DFT results

Compound & Symmetry & Functional & Mean atomic volume [Å³ per atom] \\
\hline
ErSi2 & P6/mmm & GGA-PBEsol & 18 \\